Ag2CdHfTe4 (P-42m) was studied in r2SCAN+rVV10, where its formation energy equals -0.47 eV per atom.
Within DFT-PBEsol, Ti$_{2}$Mg$_{3}$Na$_{5}$S$_{10}$ (C2/m) is found to have a formation energy of -1.28 eV per atom.
Mo$_{2}$Nb$_{3}$GdH$_{4}$ (P4/mmm) was studied in DFT (r2SCAN), where its formation energy equals -0.30 eV per atom.
Na6Li4Cr5F24 (I41/a) was studied in r2SCAN+U, where its formation energy equals -3.06 eV per atom.
PtGaAl (I4/mmm) was studied in DFT (r2SCAN), where its formation energy equals -0.70 eV per atom.
Within r2SCAN+rVV10, CsBi2F7 (Fm-3m) is found to have a formation energy of -2.41 eV per atom.
Within r2SCAN+rVV10, Rh2SbTe2 (C2/m) is found to have a formation energy of -0.47 eV per atom.
AuRh$_{3}$SrBa (R3m) was studied in DFT (r2SCAN), where its formation energy equals -0.36 eV per atom.
KAgTa2O6 (R32) was studied in DFT (r2SCAN), where its formation energy equals -2.57 eV per atom.
Cu$_{7}$S$_{8}$ (R-3m) was studied in DFT-PBE, where its formation energy equals -0.17 eV per atom.
Within HSEsol, Pt$_{3}$PdS$_{4}$ (P4$_{2}$/m) is found to have a formation energy of -0.61 eV per atom.
Within DFT (r2SCAN), LaPtH5 (Pmc21) is found to have a formation energy of -0.53 eV per atom.
Al$_{2}$ZnS$_{4}$ (I-4) was studied in DFT-PBE, where its formation energy equals -1.02 eV per atom.
Within DFT (r2SCAN), monoclinic Al2MnC2 (P2/c, monoclinic) is found to have a formation energy of 0.02 eV per atom.
Within DFT-PBE, PtTaSi (P-62m) is found to have a formation energy of -0.67 eV per atom.
Ce2Co3Be (R-3m) was studied in DFT-PBE, where its formation energy equals -0.24 eV per atom.
AuRbI$_{4}$ (P2$_{1}$/c) was studied in hybrid DFT (HSE06), where its formation energy equals -0.64 eV per atom.
Within DFT (r2SCAN), InScAg$_{2}$S$_{4}$ (R-3m) is found to have a formation energy of -0.97 eV per atom.
Within r2SCAN+rVV10, CuNaSiS$_{3}$ (Cc) is found to have a formation energy of -0.83 eV per atom.
Within DFT (r2SCAN), PbNbS3 (P2) is found to have a formation energy of -0.97 eV per atom.
TmNi2Sn (Fm-3m) (no spin) was studied in DFT (r2SCAN), where its formation energy equals -0.49 eV per atom.
Within r2SCAN+rVV10, CsSnI2Br (Pnma) is found to have a formation energy of -1.15 eV per atom.
Within DFT-PBE, RhBe4B (R3m) is found to have a formation energy of -0.37 eV per atom.
AlFeLiSi (F-43m) was studied in DFT (r2SCAN), where its formation energy equals -0.14 eV per atom.
H3B7O9 (P1) was studied in DFT-PBE, where its formation energy equals -1.86 eV per atom.
AgSrP (P-6m2) was studied in hybrid DFT (HSE06), where its formation energy equals -0.79 eV per atom.
KRbO (P-62m) was studied in r2SCAN+rVV10, where its formation energy equals -1.16 eV per atom.
Sn$_{2}$Pt$_{2}$Ce (P4/nmm) was studied in DFT-PBE, where its formation energy equals -0.78 eV per atom.
TiTl$_{2}$F$_{6}$ (P-3m1) was studied in PBE0, where its formation energy equals -2.90 eV per atom.
CrBa$_{3}$O$_{5}$ (P4/mbm) was studied in r2SCAN+U, where its formation energy equals -2.73 eV per atom.
HfLuHO$_{3}$ (R3m) was studied in DFT (r2SCAN), where its formation energy equals -3.08 eV per atom.
Na4WO5 (P4/n) was studied in DFT-PBE, where its formation energy equals -1.97 eV per atom.